r²SCAN+rVV10 run on Ag2 Cd1 S2 Se2 Sn1 (Pc, No. 7) finished: volume = 25.8 Å3/atom
r2SCAN run on Cs4 O25 W6 Zn5 (R3, No. 146) finished: volumetric mass density = 4.82 g/cm^3, E_compound − E_competing phases = 92 meV/atom, cohesive energy (E_coh) = 5.34 eV/atom